Computed values

Formula & Space group & Case & Functional & Result \\
\hline
Ga$_2$AlAs$_3$ & Imm2, No. 44 & +2% (001) biaxial strain & GFN1-xTB (tight binding) & atomic volume 23.6 Å³/atom \\
LuMn$_4$Al$_8$ & I4/mmm, No. 139 & - & DFT-PBEsol & ΔH$_f$ -0.36 eV/atom \\